## Cd3ZnS3Te [Pm]
r2SCAN meta-GGA results
formation enthalpy: -0.77 eV per atom

## ordered Zn0.5Hg0.5S [P3m1, trigonal]
DFT-LDA results
formation enthalpy: -0.57 eV per atom

## GaAl2As3 [P3m1, trigonal], -2% biaxial strain in the (10-10) plane
GFN1-xTB (tight binding) results
volume: 21.9 Å³/atom

## HfZr2S2Se4 [P3m1, trigonal], +1.5% biaxial strain in the (0001) plane
PET-OMAD-S+D3(BJ) (machine-learned potential) results
remark: without LO-TO splitting
top zone-centre optical mode: 319 cm^-1

## NiCoGe2Si2 [R3m, rhombohedral]
DFT (PBEsol) results
remark: without LO-TO splitting
top zone-centre optical mode: 362 cm^-1

## LiIO3 [Pmn21]
DFT (PBEsol) results
index of refraction at 193 nm: 1.770
k (193 nm): 1.269
orientationally averaged refractive index in the long-wavelength limit: 1.942
expt.: LiIO3 (P63): refractive index 1.86 (single crystal)

## Ga3InP3Sb [Amm2]
HSE06 hybrid DFT results
calculated minimum direct band gap: 1.022 eV
hole conductivity effective mass (directional harmonic mean): 0.170 m_0

## BaS2 [Immm, orthorhombic], +3.6% biaxial strain in the (010) plane, other dimensions held
HSE06 hybrid DFT results
calculated minimum direct band gap: 2.518 eV
E_strained − E_unstrained: 17.20 meV per atom
average in-plane normal stress (+ tensile, − compressive): 2.350 GPa